Formula & Space group & Functional & Long-wavelength refractive index & Optical dielectric constant & Index of refraction at 589 nm & Birefringence Δn at long wavelengths & Birefringence Δn at 589 nm & Direct absorption onset at α = 1 μm⁻¹ [eV] \\
\hline
Fr$_2$ZnGe & Cmcm & r2SCAN shifted to the HSE06 gap + SOC & 3.24 & 10.5 & 3.62 & 0.589 & 0.749 & 0.98 \\